Compound & Case & Functional & Remark & E_F − E_V at the interface that the polarisation points towards [eV] \\
\hline
orthorhombic (Pca2_1) ZrO2(001) ferroelectric capacitor with Pt(111) electrodes at zero bias & 8 cation layers, mismatch taken up by straining the fcc Pt, abrupt interfaces, no domain walls, P = 0 taken at cubic fluorite & PBEsol in Quantum ESPRESSO on r2SCAN+rVV10 geometries & the same calculation in HSE06 missed its lab check; the electrode is strained by up to 5.3%; an electrode reconstructed & 1.24 \\
orthorhombic (Pca2_1) Hf0.5Zr0.5O2(001) ferroelectric capacitor with Rh(110) electrodes at zero bias & 8 cation layers thick, ordered alloy, fcc Rh strained to match the film, abrupt interfaces, single domain, polarization relative to cubic fluorite & PBEsol on r2SCAN+rVV10 geometries & the same calculation in HSE06 missed its lab check & 1.67 \\